Simulation summary

clean TiN(100) surface, reaction 2 SiC4H11O3* → SiC4H12O3* + C4H9 + SiHO3* at a full inhibitor layer of butyltrihydroxysilane (bound by Si(nBu)(OH)3 → SiC4H11O3* + ½ H2; 5.6 per nm²), 1.78 nm² supercell by transition-state theory on r2SCAN+rVV10 (remark: this method missed its lab check on layers' densities and losses; other bonds change too; with estimated vibrations) → Arrhenius activation energy of the forward reaction (250 °C) 3.23 eV, log10 of the prefactor of the forward reaction in s⁻¹ (250 °C) 13.7, log10 of the rate constant of the forward reaction in s⁻¹ (250 °C) -17.4, log10 of the forward rate per site in s⁻¹, ignoring the reverse reaction (250 °C) -17.4
bare W(110) surface, reaction C3H7O* → C3H7* + O* at a full inhibitor layer of isopropanol (bound by iPrOH → C3H7O* + ½ H2; 4.0 per nm²), 1.48 nm² supercell by transition-state theory on rev-vdW-DF2//r2SCAN+rVV10 (remark: r2SCAN+rVV10 missed its lab check on layers' densities and losses; a higher saddle may lie on the way; an unconfirmed saddle; an upper limit; its electronic state is in doubt; the products may lie far above their lowest places; with estimated vibrations) → log10 of the reverse rate constant in s⁻¹ (250 °C) 0.4